HSE06 run on C in Fd-3m, Rh on C's site, charge 0, spin 1/2, about C3v symmetry, nucleus: C with 3 C at 1.48 to 1.52 Å and 1 Rh at 1.83 Å, 3.09 Å from the atom with the most spin, mean of 3 alike finished: ¹³C isotropic hyperfine parameter a_iso = -0.07 MHz, ¹³C anisotropic hyperfine parameter b (A∥ = a + 2b) = 2.87 MHz, spin-up minus spin-down electron count in the atom's Voronoi cell = 0.029 electrons, local p-channel spin population (PAW-sphere projection) = 0.009 electrons
PBEsol on HSE06 geometries run on 4H-SiC, complex formed by a carbon-on-silicon antisite defect and vanadium substituting for silicon, 4H polytype, charge 0, spin 1/2, on the quasi-cubic site of Si and the quasi-cubic site of Si, about C1 symmetry, nucleus: C with 1 C at 1.62 Å, 2 Si at 1.93 to 1.94 Å and 1 V at 1.99 Å, 1.99 Å from the atom with the most spin finished: ¹³C isotropic hyperfine parameter a_iso = -14.2 MHz, ¹³C anisotropic hyperfine parameter b (A∥ = a + 2b) = -0.35 MHz, spin-up minus spin-down electron count in the atom's Voronoi cell = -0.007 electrons